Calculated properties

Q: What does DFT (r2SCAN) give for PdPt₄B [C2/c, no. 15]?
A: The magnitude of the B quadrupole coupling constant is 0.448 MHz and the frequency of the uppermost B NQR line is 0.224 MHz.

Task: estimate the DFT (r2SCAN) result for Nb2Pd8In [C2/m].
Answer: magnitude of the In quadrupole coupling constant 108 MHz and frequency of the uppermost In NQR line 18.1 MHz